Computed values

CaPtO3 [R-3, #148]; r2SCAN meta-GGA; magnetization M 0.00 μB/atom
PbLa6O4(PO4)4 [P-1]; r2SCAN meta-GGA; magnetization M 0.00 μB/atom
Ir7Si4 [R-3m, #166]; r2SCAN meta-GGA; magnetization M 0.00 μB/atom
BaTa24Re10Ge4 [P4/mmm, #123]; r²SCAN+rVV10; magnetization M 0.00 μB/atom
PaO(BO3) [P-1, #2]; r²SCAN+rVV10; magnetization M 0.00 μB/atom
Li2Cu4Cd4ZnIn4GeSe16 [Pmm2, #25]; r²SCAN+rVV10; magnetization M 0.00 μB/atom
LiAlGeTe4 [I-4, #82]; r²SCAN+rVV10; magnetization M 0.00 μB/atom
Y12RuGe8Si3 [Amm2]; r2SCAN meta-GGA; magnetization M 0.00 μB/atom